Computed values

When Ir7In in Fm-3m, no. 225 is calculated with WC, the calculated bandgap is 0.00 eV. When ordered Mg0.4Cd0.6S0.6Se0.4 in Imm2, no. 44 (uniaxial strain ε = -1% along [001]) is calculated with DFT-HSE06, the calculated bandgap is 2.39 eV. When Cl in Pbca is calculated with HSE06+D3, the calculated bandgap is 4.13 eV. We ran DFT-HSE06 on indium(III) telluride in I41md, no. 109 and found that its calculated bandgap is 1.93 eV. In the lab, In2Te3 (sphalerite, high-temperature, F-43m) shows a band gap of 1.0 eV (298 K, approximate). We ran rVV10 on FeCoPd6 in P4/mmm, no. 123 and found that its calculated bandgap is 0.00 eV. We ran DFT-HSE06 on ZnFeO2 in Pmmm, no. 47 (remark: doubtful) and found that its calculated bandgap is 1.15 eV. When C6H10Cl4N4Pt in P-1, no. 2 (under 1.5 GPa) is calculated with HSE06+D3, the calculated bandgap is 3.87 eV. We ran GAM on MoPt4Ni3 in I4/mmm, no. 139 (under 1.5 GPa) and found that its calculated bandgap is 0.00 eV. When Ag2MgGeS4 in I-42m is calculated with PBEsol+D3, the calculated bandgap is 0.76 eV. We ran HSE06@PBE on ordered K0.5Na0.5TaO3 in Amm2, no. 38 ((100) in-plane biaxial strain of +1.5%) and found that its calculated bandgap is 4.14 eV. When PbH4 in I-43m, no. 217 is calculated with r²SCAN+D3(BJ), the calculated bandgap is 5.02 eV. We ran DFT (LDA) on stannite-type silver zinc tin sulfide (remark: doubtful: the gap is so narrow that the bands may be crossed or inverted) and found that its calculated bandgap is 0.10 eV. When CaLa2PbO6 in R-3, no. 148 (fixed CaLa2GeO6 cell) is calculated with DFT-HSE06, the calculated bandgap is 5.45 eV. When NaC2N3 in Pnma, no. 62 (fixed AgC2N3 cell) is calculated with DFT-HSE06, the calculated bandgap is 5.44 eV. When Rb2MoOCl5 in I4mm, no. 107 ((110) in-plane biaxial strain of -1%) is calculated with mBJ, the calculated bandgap is 1.99 eV. We ran DFT-HSE06 on MoNi7 in P-6m2, no. 187 and found that its calculated bandgap is 0.00 eV.